DFT results

According to rev-vdW-DF2, PbSnSeTe in Amm2 (under biaxial strain of +1% in the (010) plane) has a volume of 30.6 Å³ per atom.
At the PBEsol+SOC level, Cs2RhClBr5 in I4mm shows a net moment of 0.07 μB per atom.